With vdW-DF-cx, we obtain for α-lead(II) oxide (+2.25% shear strain between [100] and [001]) an effective mass of electrons of 0.30 m₀. Calculations on cubic BTO (at 16 GPa) with DFT-LDA yield an effective mass of electrons of 0.51 m₀. Measurements on BaTiO3 (phase not stated) at ambient pressure find an electron mass of 10 m_e (smallest effective mass, slightly oxygen-deficient).